First-principles data

Fe3(O2)4(PO4)2 (P-1)
functional: r2SCAN+U+rVV10
elastic shear modulus: 10.1 GPa
E-modulus: 26.0 GPa
Poisson's ratio: 0.29
density ρ: 2.81 g/cm^3
bulk modulus under hydrostatic loading: 13.7 GPa
universal anisotropy factor AU: 5.1

In₆IrSr₂ (No. 164)
functional: r2SCAN
imaginary part of the interband dielectric function at 3 eV: 13
imaginary part of the interband dielectric function at 5 eV: 4.6

Ni₂Si₂Tm (No. 139)
functional: r2SCAN
N(EF): 0.60 per eV per atom

Ag2PdAlF6 (P-1)
functional: r2SCAN
average Bader volume of Ag: 17.6 Å3
average Bader volume of Pd: 17.1 Å3
average Bader volume of Al: 3.0 Å3
average Bader volume of F: 12.1 Å3